DFT results

- monoclinic Ba7Au4P [No. 8]: DFT (r2SCAN) formation energy -0.8 eV per atom
- hexagonal RhPd2Pt [No. 194]: DFT (r2SCAN) formation energy 0.0 eV per atom
- Cs2GaTiCl6 [Immm]: r²SCAN+U+rVV10 formation energy -1.9 eV per atom
- triclinic CoNi3Ge2 [No. 2]: DFT (r2SCAN) formation energy -0.1 eV per atom
- orthorhombic Mg8Zn2Al [No. 71]: DFT (r2SCAN) formation energy 0.0 eV per atom
- Cs3IF2 [Immm]: r²SCAN+rVV10 formation energy -2.5 eV per atom
- tetragonal ordered Ni2Ge0.5Si0.5 [No. 99]: DFT (r2SCAN) formation energy -0.3 eV per atom
- monoclinic YZrTe3 [No. 12]: r²SCAN+rVV10 formation energy -1.3 eV per atom